{"compound": "Sr3Ti2O5F4", "space_group": "I4/mmm", "system": "(001)-oriented surface, top layer half a plane of F, then Sr", "method": "r²SCAN", "tensile surface stress averaged over directions [N/m]": -0.3}